At the DFT (PBEsol) level, Cu2HgGeSe3Te in Cm (+2.4% [010] uniaxial strain) shows an electronic density of states near the Fermi level (within about 0.2 eV) of 0.081 states/eV per atom, a total energy per atom referenced to zero strain of 2.490 meV atom⁻¹ and a stress along the uniaxial loading direction (positive for tension) of 1.364 GPa.
At the DFT-LDA level, Nb6MoRu in Pmmm shows an electronic density of states near the Fermi level (within about 0.2 eV) of 0.688 states/eV per atom.